DFT results

Formula, Functional, Remark, Result
non-crystalline Hf0.57Al0.43O1.343N0.295, r²SCAN+rVV10, a learned potential made the glass, harmonic lattice specific heat C_V at 500 K 0.410 kJ/(kg K); harmonic lattice specific heat C_V at 600 K 0.427 kJ/(kg K)
non-crystalline (Ga2O3)0.258(SnO2)0.478(ZnO)0.264, r²SCAN+rVV10, a learned potential made the glass, harmonic lattice specific heat C_V at 100 K 0.183 kJ/(kg K); harmonic lattice specific heat C_V at 150 K 0.272 kJ/(kg K); harmonic lattice specific heat C_V at 200 K 0.341 kJ/(kg K); harmonic lattice specific heat C_V at 250 K 0.394 kJ/(kg K); harmonic lattice specific heat C_V at room temperature 0.432 kJ/(kg K); harmonic lattice specific heat C_V at 400 K 0.482 kJ/(kg K)